{"compound": "interstitial hydrogen in low-density amorphous InGaZnO4 (4.75 g/cm³)", "system": "168-atom model no. 1", "method": "HSE06 + transition-state theory with r2SCAN prefactors", "remark": "a learned potential made the glass; the activation energy is too high, to judge by measurements", "log10 of the defect's diffusivity in cm²/s (at 100 °C, Fermi level at the conduction band minimum, with trapping at charge -1)": -16.1, "log10 of the defect's diffusivity in cm²/s (at 200 °C, Fermi level at the conduction band minimum, with trapping at charge -1)": -13.1, "log10 of the defect's diffusivity in cm²/s (at 300 °C, Fermi level at the conduction band minimum, with trapping at charge -1)": -11.2, "log10 of the defect's diffusivity in cm²/s (at 400 °C, Fermi level at the conduction band minimum, with trapping at charge -1)": -9.8}
{"compound": "oxygen vacancy in amorphous mixed Ga–Zn oxide, metal ratio Ga:Zn = 5:1", "system": "174-atom model no. 1", "method": "DD-PBE0 + transition-state theory with r2SCAN prefactors", "remark": "a learned potential made the glass; not checked against measurements; corrected for the glass's own relaxation; a lower path may be missing", "log10 of the defect's diffusivity in cm²/s (at 100 °C, Fermi level at the conduction band minimum, with trapping at charge 0)": -48.6, "log10 of the defect's diffusivity in cm²/s (at 200 °C, Fermi level at the conduction band minimum, with trapping at charge 0)": -38.7, "log10 of the defect's diffusivity in cm²/s (at 300 °C, Fermi level at the conduction band minimum, with trapping at charge 0)": -32.2, "log10 of the defect's diffusivity in cm²/s (at 400 °C, Fermi level at the conduction band minimum, with trapping at charge 0)": -27.7}